First-principles data

Within RPBE at r2SCAN's lattice, the platinum-carbon pair (PtSi–CSi) in elemental silicon (charge -1, Cs but nearly C3v symmetry, local vibrational mode: the highest of 2) is found to have a harmonic wavenumber (64-site cell, one k-point) of 665 cm-1.
the reaction MoCp(CO)2(NO)* → MoCp(CO)2* + NO* on Mo(110) precovered with 1.7 (Cp) per nm² (1.75 nm² cell) was studied in rev-vdW-DF2 (remark: this method missed its lab check on clean surfaces' barriers; an adsorbed state may be short-lived; it may split as it lands; the barrier may be too high, as the path starts above the reactants' lowest state), where its activation barrier from the adsorbed reactant equals 0.67 eV.
A Si atom (bonded to 4 O at 1.58 to 1.89 Å; 3.2 Å from the defect's centre; 2.3 Å into the amorphous SiO2 from the interface at the C face (000-1) of 4H-SiC) at an O vacancy (charge +2; 3.8 Å into the amorphous SiO2 from the interface at the C face (000-1) of 4H-SiC) in a stack of SiO2 on the (0001) and (000-1) surfaces of 4H-SiC was studied in r2SCAN ΔSCF on HSE06 geometries (remark: atoms' shifts narrowly missed their lab check; one small model of the interface; atoms move off their sites; the frozen core made Si's shifts 12% too large in test molecules), where its core-level Si 2p binding-energy shift (relative to the same atom without the defect) equals 1.69 eV.
Within harmonic transition-state theory on optB88-vdW//rev-vdW-DF2, the reaction Al(CH3)3* → Al(CH3)2* + CH3* on Al-terminated θ-CuAl2(001) precovered with 15.7 Al per nm² (1.46 nm² cell) (remark: the same calculation in rev-vdW-DF2 missed its lab check on clean surfaces' barriers; the surface itself rearranges; an adsorbed state may be short-lived) is found to have a log10 of the forward rate constant in s⁻¹ (200 °C) of 12.6, a log10 of the forward rate constant in s⁻¹ (300 °C) of 12.7 and a log10 of the forward rate constant in s⁻¹ (400 °C) of 12.7.